a mean-field microkinetic model on RPBE//rev-vdW-DF2 (worse than guessing on published processes) run on two-step (AB) thermal ALD of Co on single-crystal Co(0001), A = Co(CO)3(NO), B = H2O2, doses: 10 Pa for 2 s then 100 Pa for 10 s, with 5 s purges (remark: this model missed its lab check; the model has no sink for the precursor's carbon, so any that stays limits growth; no sign that the precursor is stable) finished: atomic layer deposition window, upper temperature (scanned 50–400 °C) = 350 °C